1. HfTi2Ni9 (P4/mmm): r²SCAN hafnium 5d density of states at the Fermi energy per eV per hafnium atom 0.058, titanium 3d density of states at the Fermi energy per eV per titanium atom 0.27, nickel 3d density of states at the Fermi energy per eV per nickel atom 0.069
2. CeTiGe (I4/mmm): r²SCAN 4s orbital population per Ge atom (occupied states) 1.4, centre of gravity of the occupied Ge 4s states with respect to the Fermi energy -8.31 eV, 4p orbital population per Ge atom (occupied states) 3.1, centre of gravity of the occupied Ge 4p states with respect to the Fermi energy -2.12 eV
3. ordered MoTe1.5Se0.5 (P3m1): HSE06 calculated minimum vertical gap between the valence and conduction bands 1.14 eV, calculated band gap with SOC 0.94 eV, calculated min. direct gap (incl. SOC) 0.94 eV
4. selenium monosulfide (P212121): r2SCAN+rVV10 Pugh ratio (K/G) 1.58, longitudinal wave speed c_L 2.59 km s⁻¹, shear sound velocity 1.52 km s⁻¹, v_m 1.68 km s⁻¹, Debye temperature T_D 169 K, minimum lattice thermal conductivity κ_min 0.35 W/m-K